DFT results

Ga4TeSe2S in P3m1, neutral Ga vacancy (site 2 of 4), 32-atom cell, from the pure elements | PBE+D3(BJ) | energy of formation: 1.16 eV
fcc Ti, (110) surface plane, 4.3 Å slab | r2SCAN | surface energy γ: 2.00 J/m^2; vs measured: Ti (phase not stated): mean surface energy 1.69 J/m² (at the melting point)
trigonal ordered NbWS<sub>0.5</sub>Se<sub>3.5</sub> in P3m1 | GFN1-xTB (tight binding) | electronic DOS in a window of about ±0.4 eV centered on the Fermi energy: 0.582 states/eV per atom
monoclinic Al<sub>5</sub>Zn<sub>2</sub> in C2/m, (100) surface plane, 4.7 Å slab | PBE | work function Φ: 4.09 eV